Calculated properties

| formula | space group | functional | result |
|---|---|---|---|
| Sr2Pt4In3Sb | P-4m2 | r2SCAN | Fermi-level DOS projected onto Sr 4d orbitals (per eV per Sr atom) 0.27; Fermi-level DOS projected onto Pt 5d orbitals (per eV per Pt atom) 0.21; Fermi-level DOS projected onto In 5s orbitals (per eV per In atom) 0.080; Fermi-level DOS projected onto In 5p orbitals (per eV per In atom) 0.36; Fermi-level DOS projected onto Sb 5s orbitals (per eV per Sb atom) 0.039; Fermi-level DOS projected onto Sb 5p orbitals (per eV per Sb atom) 0.27 |
| LaY2Ni9 | R-3m | r2SCAN | Fermi-level DOS projected onto La 5d orbitals (per eV per La atom) 0.43; Fermi-level DOS projected onto La 4f orbitals (per eV per La atom) 0.060; Fermi-level DOS projected onto Y 4d orbitals (per eV per Y atom) 0.42; Fermi-level DOS projected onto Ni 3d orbitals (per eV per Ni atom) 0.76 |
| Y2Pd2Al3 | C2/m | r2SCAN | Fermi-level DOS projected onto Y 4d orbitals (per eV per Y atom) 0.94; Fermi-level DOS projected onto Pd 4d orbitals (per eV per Pd atom) 0.16; Fermi-level DOS projected onto Al 3p orbitals (per eV per Al atom) 0.42 |
| Pd5AlTe | P4/mmm | r2SCAN | Fermi-level DOS projected onto Pd 4d orbitals (per eV per Pd atom) 0.35; Fermi-level DOS projected onto Al 3p orbitals (per eV per Al atom) 0.41; Fermi-level DOS projected onto Te 5s orbitals (per eV per Te atom) 0.096; Fermi-level DOS projected onto Te 5p orbitals (per eV per Te atom) 0.58 |
| filled skutterudite EuPt4Ge12 | - | r2SCAN | Fermi-level DOS projected onto Eu 5d orbitals (per eV per Eu atom) 0.32; Fermi-level DOS projected onto Eu 4f orbitals (per eV per Eu atom) 0.64; Fermi-level DOS projected onto Pt 5d orbitals (per eV per Pt atom) 0.15; Fermi-level DOS projected onto Ge 4s orbitals (per eV per Ge atom) 0.040; Fermi-level DOS projected onto Ge 4p orbitals (per eV per Ge atom) 0.54 |
| CuMn3Cr8Se16 | R3m | r2SCAN | Fermi-level DOS projected onto Cu 3d orbitals (per eV per Cu atom) 0.38; Fermi-level DOS projected onto Mn 3d orbitals (per eV per Mn atom) 0.089; Fermi-level DOS projected onto Cr 3d orbitals (per eV per Cr atom) 0.076; Fermi-level DOS projected onto Se 4p orbitals (per eV per Se atom) 0.21 |
| Ta6NiRu | Pm-3 | r2SCAN | Fermi-level DOS projected onto Ta 5d orbitals (per eV per Ta atom) 0.58; Fermi-level DOS projected onto Ni 3d orbitals (per eV per Ni atom) 0.87; Fermi-level DOS projected onto Ru 4d orbitals (per eV per Ru atom) 0.26 |
| Zr3Pd3ZnIn2 | Amm2 | r2SCAN | Fermi-level DOS projected onto Zr 4d orbitals (per eV per Zr atom) 0.57; Fermi-level DOS projected onto Pd 4d orbitals (per eV per Pd atom) 0.12; Fermi-level DOS projected onto Zn 3d orbitals (per eV per Zn atom) 0.006; Fermi-level DOS projected onto In 5s orbitals (per eV per In atom) 0.021; Fermi-level DOS projected onto In 5p orbitals (per eV per In atom) 0.29 |
| Ca3Zn2In4 | C2/m | r2SCAN | Fermi-level DOS projected onto Ca 3d orbitals (per eV per Ca atom) 0.32; Fermi-level DOS projected onto Zn 3d orbitals (per eV per Zn atom) 0.005; Fermi-level DOS projected onto In 5s orbitals (per eV per In atom) 0.030; Fermi-level DOS projected onto In 5p orbitals (per eV per In atom) 0.29 |
| ScMg3 | Pm-3m | r2SCAN | Fermi-level DOS projected onto Sc 3d orbitals (per eV per Sc atom) 2.60 |
| Hf2RhAl3 | P63/mmc | r2SCAN | Fermi-level DOS projected onto Hf 5d orbitals (per eV per Hf atom) 1.15; Fermi-level DOS projected onto Rh 4d orbitals (per eV per Rh atom) 0.61; Fermi-level DOS projected onto Al 3p orbitals (per eV per Al atom) 0.19 |
| Ti2Pd3Pt3 | P63/mmc | r2SCAN | Fermi-level DOS projected onto Ti 3d orbitals (per eV per Ti atom) 0.27; Fermi-level DOS projected onto Pd 4d orbitals (per eV per Pd atom) 0.14; Fermi-level DOS projected onto Pt 5d orbitals (per eV per Pt atom) 0.16 |
| La3Ag4Si4 | Immm | r2SCAN | Fermi-level DOS projected onto La 5d orbitals (per eV per La atom) 0.71; Fermi-level DOS projected onto La 4f orbitals (per eV per La atom) 0.069; Fermi-level DOS projected onto Ag 4d orbitals (per eV per Ag atom) 0.077; Fermi-level DOS projected onto Si 3p orbitals (per eV per Si atom) 0.37 |
| ScRuZn | I4mm | r2SCAN | Fermi-level DOS projected onto Sc 3d orbitals (per eV per Sc atom) 0.68; Fermi-level DOS projected onto Ru 4d orbitals (per eV per Ru atom) 0.56; Fermi-level DOS projected onto Zn 3d orbitals (per eV per Zn atom) 0.012 |
| Zr2Ti3Nb2 | C2/m | r2SCAN | Fermi-level DOS projected onto Zr 4d orbitals (per eV per Zr atom) 0.93; Fermi-level DOS projected onto Ti 3d orbitals (per eV per Ti atom) 1.17; Fermi-level DOS projected onto Nb 4d orbitals (per eV per Nb atom) 0.99 |
| TaFeRhZn | F-43m | r2SCAN | Fermi-level DOS projected onto Ta 5d orbitals (per eV per Ta atom) 0.31; Fermi-level DOS projected onto Fe 3d orbitals (per eV per Fe atom) 1.32; Fermi-level DOS projected onto Rh 4d orbitals (per eV per Rh atom) 0.37; Fermi-level DOS projected onto Zn 3d orbitals (per eV per Zn atom) 0.018 |